| crystal | space group | case | theory | remark | result |
|---|---|---|---|---|---|
| Ga6AlPSb6 | Imm2 | -2% biaxial strain in the (001) plane | r2SCAN+rVV10 | doubtful | electron band mass 0.28 m_0 |
| W2CoPtNi2 | P4mm | - | LAK | - | DOS within ~0.2 eV of EF 0.703 states/eV per atom; spin polarization near EF -15.41 %; maximum site-projected spin moment 1.883 μ_B |